Calculated properties

According to r2SCAN, O_i⁰ in Sc7 Y1 (space group Fm-3m) (32-atom cell, Y-rich) has a formation energy of -6.44 eV. At the PBEsol level, Ge_i⁰ in Ag1 Al3 Ge2 La3 (space group P31m) (27-atom cell, from the pure elements) shows a formation energy of 0.96 eV. According to PBEsol, a neutral Mn vacancy (site 1 of 2) in Sr3Mn2FeO9 (space group P3m1) (45-atom cell, from the pure elements) has a formation energy of 5.50 eV. According to rSCAN, a neutral Pt vacancy (next to 2 Pt and 8 Ti) in Ti3Pt5 (space group P4/mmm) (32-atom cell, Pt-rich) (remark: doubtful: it includes the strain energy of another functional's geometry) has a formation energy of 2.48 eV. According to PBEsol, V_S⁰ in P1 S3 Se4 Y8 (space group R-3m) (32-atom cell, from the pure elements) has a formation energy of 4.55 eV. According to r2SCAN, a neutral V vacancy (site 2 of 3) in V3Cr3Mn2 (space group Pmmm) (32-atom cell, from the pure elements) has a formation energy of 4.33 eV. At the PET-OMAD-S (machine-learned potential) level, V_Sn⁰ (site 2 of 3) in As1 Au3 Ba2 Sn4 (space group P-4m2) (30-atom cell, from the pure elements) shows a formation energy of 1.22 eV. At the HSE06 level, V_La⁰ in Ag4 Ca1 La1 Mg2 (space group R-3m) (32-atom cell, from the pure elements) (remark: doubtful: it includes the strain energy of another functional's geometry) shows a formation energy of 1.39 eV. At the WC level, V_As⁰ in ordered NbAs0.25P0.75 (space group Pc) (32-atom cell, from the pure elements) (remark: doubtful: it includes the strain energy of another functional's geometry) shows a formation energy of 3.90 eV. At the r2SCAN+D3(BJ) level, V_Se⁰ (3-fold site) in P2 Se4 Zr5 (space group C2/m) (33-atom cell, from the pure elements) shows a formation energy of 3.19 eV. At the PET-OMat-S (machine-learned potential) level, a neutral K vacancy in K2BaCuN6O12 (space group Fmmm) (44-atom cell, from the pure elements) (remark: doubtful) shows a formation energy of 3.18 eV. According to SevenNet-0 (machine-learned potential), V_Y⁰ in C1 In2 O1 Y6 (space group Fm-3m) (30-atom cell, from the pure elements) has a formation energy of 1.62 eV. At the r2SCAN level, V_Ba⁰ in Al1 Ba1 Si2 Zn1 (space group I-4m2) (25-atom cell, from the pure elements) shows a formation energy of 2.15 eV. At the PBEsol level, Ge_Si⁰ (site 1 of 4) in Ge3 Si4 Sn5 (space group P3m1) (36-atom cell, from the pure elements) shows a formation energy of -0.12 eV. At the PBEsol level, V_Pt⁰ in Ge1 Pt1 Rh1 (space group F-43m) (24-atom cell, from the pure elements) shows a formation energy of 1.69 eV. According to GAM, Ga_i⁰ in Ga1 O8 Pt3 (space group R-3m) (24-atom cell, from the pure elements) (remark: doubtful: it includes the strain energy of another functional's geometry) has a formation energy of -2.12 eV.